DFT results

When Mg substituting for Si at the coincidence interface of Si-terminated CoSi2(111) with Ta-terminated WC-type TaN(0001) (one solute atom per 0.86 nm², matched at 7:12 surface cells, rotated by 10.9°, TaN strained by -2.2% and -2.2%) is calculated with DFT (r2SCAN) (remark: not checked against measurements; an idealized interface, with no sites tried inside the TaN), the min E_seg vs. substitutional solute in bulk CoSi₂ (E_seg < 0: segregation favored) is -0.81 eV. When Sn on the Co site at the Σ11 (113)[11̄0] symmetric tilt grain boundary in fluorite CoSi₂ (solute at the most compressed Co site of the GB, 1 atom per 0.94 nm²) is calculated with DFT (r2SCAN) (remark: not checked against measurements), the E_seg vs. substitutional solute in bulk CoSi₂ (E_seg < 0: segregation favored) is 1.73 eV. When Cl on the Co site at the CSL interface between Si-terminated CoSi₂(111) and Si-terminated 3C-SiC(111) (A = 1.10 nm² per solute, coincidence lattice of 9:13 surface meshes, azimuthal rotation 13.9°, SiC strained by 1.5% and 1.5%) is calculated with DFT (r2SCAN) (remark: not checked against measurements; an idealized interface, with no sites tried inside the SiC; a lower, rearranged form isn't counted), the min E_seg vs. substitutional solute in bulk CoSi₂ (E_seg < 0: segregation favored) is -0.68 eV.